Simulation summary

1. MgZrNi4 in F-43m: DFT-r2SCAN energy below which phonons contribute half of the electrical resistivity at 77 K 15 meV